First-principles data

We ran HSE06+rVV10 on r²SCAN+rVV10 geometries on one Mo atom on free-standing monolayer 1H-MoS2 with a 21.8° tilt boundary of pentagons and heptagons, with Mo-Mo bonds (remark: not checked against measurements; leaving the opening costs more) and found that its out-of-plane migration barrier through the layer from the landing site is 0.49 eV.
When one Au adatom on free-standing monolayer 1H-MoS₂ with one Mo replaced by Nb is calculated with rev-vdW-DF2 on r²SCAN+rVV10 geometries (remark: not checked against measurements), the out-of-plane migration barrier through the layer from the landing site is 6.13 eV.
We ran RPBE on r²SCAN+rVV10 geometries on Nb/1H-WSe₂ free-standing monolayer with one Se2 double vacancy, both Se atoms of a column removed (one Nb atom) (remark: not checked against measurements; leaving the opening costs more) and found that its out-of-plane migration barrier through the layer from the landing site is 2.37 eV.
We ran RPBE on r²SCAN+rVV10 geometries on an isolated Co atom on suspended single-layer h-BN containing a V_B, strained 2% biaxially in tension (remark: not checked against measurements; leaving the opening costs more) and found that its out-of-plane migration barrier through the layer from the landing site is 0.55 eV.
We ran rev-vdW-DF2 on r²SCAN+rVV10 geometries on one Au atom on free-standing pristine monolayer 1H-WSe2 (remark: not checked against measurements) and found that its out-of-plane migration barrier through the layer from the landing site is 4.55 eV.
We ran HSE06+rVV10 on r²SCAN+rVV10 geometries on single sodium adatom on suspended monolayer HfS₂ (1T polytype) without defects (remark: not checked against measurements; may not be converged) and found that its out-of-plane migration barrier through the layer from the landing site is 5.33 eV.
When one Ga atom on free-standing pristine monolayer 1H-MoTe2 is calculated with r²SCAN+rVV10 (remark: not checked against measurements), the out-of-plane migration barrier through the layer from the landing site is 2.08 eV.
When one W atom on free-standing monolayer 1H-WS2 with a vacancy of one W and three of its S neighbours (cut from the upper face) is calculated with rev-vdW-DF2 on r²SCAN+rVV10 geometries (remark: not checked against measurements; the top is a crossing of two electronic states; assumes that the spin changes freely; leaving the opening costs more), the penetration barrier from below, relative to the landing site is 0.97 eV.
When one Ni atom on suspended single-layer h-BN with a 21.8° tilt GB made of 5-7 rings, B-B bonded is calculated with rev-vdW-DF2 on r²SCAN+rVV10 geometries (remark: not checked against measurements), the E_b(top→bottom) through the sheet, referenced to the landing site is 1.63 eV and the penetration barrier from below, relative to the landing site is 1.18 eV.
When one Ru atom on free-standing monolayer graphene with three missing atoms forming a trivacancy is calculated with rev-vdW-DF2 on r²SCAN+rVV10 geometries (remark: not checked against measurements; leaving the opening costs more), the out-of-plane migration barrier through the layer from the landing site is 0.51 eV.
When single Au atom on freestanding 1T-PtSe₂ monolayer with two Se vacancies at nearest sites on opposite faces is calculated with RPBE on r²SCAN+rVV10 geometries (remark: not checked against measurements; leaving the opening costs more), the out-of-plane migration barrier through the layer from the landing site is 1.95 eV.
We ran r²SCAN+rVV10 on one Ag atom on free-standing monolayer h-BN with a single B vacancy (remark: not checked against measurements; assumes that the spin changes freely; leaving the opening costs more) and found that its out-of-plane migration barrier through the layer from the landing site is 1.30 eV.
We ran RPBE on r²SCAN+rVV10 geometries on one Au atom on free-standing monolayer GaSe with one Se vacancy in the upper face (remark: not checked against measurements; the highest hop lies on one face, not in the crossing) and found that its E_b(top→bottom) through the sheet, referenced to the landing site is 2.35 eV and its penetration barrier from below, relative to the landing site is 0.47 eV.
When one Ti atom on suspended single-layer h-BN with a 21.8° tilt GB made of 5-7 rings, B-B bonded is calculated with HSE06+rVV10 on r²SCAN+rVV10 geometries (remark: not checked against measurements; assumes that the spin changes freely), the E_b(top→bottom) through the sheet, referenced to the landing site is 2.45 eV and the penetration barrier from below, relative to the landing site is 2.56 eV.
We ran r²SCAN+rVV10 on one Na atom on a free-standing trigonal-prismatic (1H) WS₂ monolayer missing one S atom from its upper face (remark: not checked against measurements) and found that its E_b(top→bottom) through the sheet, referenced to the landing site is 8.64 eV and its penetration barrier from below, relative to the landing site is 8.28 eV.
We ran rev-vdW-DF2 on r²SCAN+rVV10 geometries on one Cu atom on free-standing monolayer 1H-WSe2 with two neighbouring Se vacancies in the upper face (remark: not checked against measurements) and found that its E_b(top→bottom) through the sheet, referenced to the landing site is 3.01 eV and its penetration barrier from below, relative to the landing site is 1.34 eV.